DFT results

## Pd₂B in Pnnm, orthorhombic, Ga-on-B substitution, 1 of 8 replaced
DFT-HSE06 results
ΔE_sub: 0.47 eV

## NaAuGe in Imm2, orthorhombic, Pd-on-Au substitution, 1 of 8 replaced
DFT-HSE06 results
ΔE_sub: -0.18 eV

## PtNi₃Cu₂Al₄ in P3m1, trigonal, Ga-on-Al substitution (next to 3 Al, 2 Ni and 3 Pt), 1 of 16 replaced
DFT-r2SCAN results
ΔE_sub: 0.43 eV

## La₃Pd₄Zn₄ in C2/m, monoclinic, Li-on-Pd substitution (next to 3 La and 6 Zn), 1 of 12 replaced
DFT-PBEsol results
ΔE_sub: 1.45 eV

## SrPdIn₄ in P2₁/m, monoclinic, Ag-on-Pd substitution, 1 of 4 replaced
optB88-vdW results
remark: doubtful: it includes the strain energy of another functional's geometry
ΔE_sub: 1.00 eV

## La3BiO in R-3m, F substituting for O, 1 in 7
SevenNet-l3i5 (machine-learned potential) results
ΔE_sub: 0.62 eV

## WMoSi₄C₆ in P3m1, trigonal, Al-on-Si substitution (site 1 of 4), 1 of 16 replaced
DFT-r2SCAN results
ΔE_sub: 0.34 eV

## Ga₆PAs₄Sb in Pmm2, orthorhombic, Si-on-As substitution (site 3 of 4), 1 of 8 replaced
SCAN results
remark: doubtful: it includes the strain energy of another functional's geometry
ΔE_sub: 1.51 eV

## V₂HfTa₂C₅ in R3m, rhombohedral, Si-on-C substitution (next to 3 Hf and 3 Ta), 1 of 20 replaced
PET-MAD-S 1.6 (machine-learned potential) results
ΔE_sub: 3.94 eV

## Cu2ZnGeTe4 in I-4, Cr substituting for Ge, 1 in 4
PET-OMat-S (machine-learned potential) results
ΔE_sub: 0.58 eV

## MgSeO₄ (magnesium selenate) in I4̄, tetragonal, Nb-on-Se substitution, 1 of 8 replaced
optB88-vdW results
remark: doubtful: it includes the strain energy of another functional's geometry
ΔE_sub: -4.99 eV

## Ba₂Si (dibarium silicide) in P31m, trigonal, Bi-on-Si substitution (3-fold site), 1 of 9 replaced
r2SCAN+D3(BJ) results
ΔE_sub: -1.57 eV